compound & space group & case & theory & magnetic moment per atom [μB/atom] \\
\hline
terbium bismuth oxide Tb2BiO2 & No. 139 & - & r2SCAN meta-GGA & 2.4 \\
titanium vanadium oxide Ti3VO8 & No. 12 & (100) in-plane biaxial strain of +1.5% & LAK & 0.1 \\